First-principles data

According to r2SCAN, the (110) surface of Hg2CdZnS4 (I-42m) has a surface energy of 0.37 J m-2.
According to r2SCAN, the (110) surface of AgHf7O16 (P1) has a surface energy of 1.27 J m-2.
According to r2SCAN, a (100) slab of tetragonal Co6AlSi (P4/mmm, #123) has a surface energy of 2.14 J m-2.
According to r2SCAN, a (11-26) slab of rhombohedral MnBe2Si (R3m, #160) has a surface energy of 1.48 J m-2.
At the r2SCAN level, a (001) slab of monoclinic Zr3Ga3Al (C2/m, #12) shows a surface energy of 1.57 J m-2.
At the r2SCAN level, a (30-31) slab of hexagonal BaPd2Au3 (P6/mmm, #191) shows a surface energy of 1.04 J m-2.
According to r2SCAN+rVV10, a (10-14) slab of alpha-NaAlO2 (R-3m, #166) has a surface energy of 1.04 J m-2.
According to r2SCAN+rVV10, the (10-6) surface of PSe (P21/c) has a surface energy of 0.14 J m-2.
According to r2SCAN, a (010) slab of orthorhombic YRhZn2 (Cmcm, #63) has a surface energy of 1.12 J m-2.
At the r2SCAN level, a (110) slab of cubic Bi13O20 (I23, #197) shows a surface energy of 0.48 J m-2.
According to r2SCAN, a (010) slab of 3C-SrIrO3 has a surface energy of 1.28 J m-2.
According to r2SCAN, a (10-11) slab of rhombohedral Nd4Ti3SnO14 (R-3m, #166) has a surface energy of 1.31 J m-2.
According to PBEsol, a (211) slab of tetragonal HfAu2 (I4/mmm, #139) has a surface energy of 1.73 J m-2.
At the r2SCAN level, a (211) slab of cubic PaIr3 (Pm-3m, #221) shows a surface energy of 2.62 J m-2.
At the r2SCAN level, a (0001) slab of rhombohedral RbAg4Sb2 (R-3m, #166) shows a surface energy of 0.35 J m-2.
According to r2SCAN, a (101) slab of tetragonal Sc2O (I4_1/amd, #141) has a surface energy of 1.49 J m-2.